## Mn<sub>2</sub>FeNiB<sub>4</sub> [Pmma]
DFT (r2SCAN) results
formation energy: -0.35 eV/atom